Crystal, Case, Method, Remark, Quadrupole coupling C_Q of ⁶⁷Zn [MHz]
a-InGaZnO4 model prepared by cooling at 270 K/ps, "Zn atom (bonded to 3 O and 1 H; to 3 O without the defect; 1.89 Å from the defect) at an O vacancy holding two H (charge 0; as two H on metals; the missing O was bonded to 2 In and 1 Ga; nearest metals Ga at 1.8 Å, In at 2.3 Å, Zn at 2.8 Å, In at 2.9 Å and Zn at 3.5 Å)", LAK on r²SCAN geometries, such values missed their lab check; a learned potential made the glass; includes a lasting rearrangement of the glass, 44.3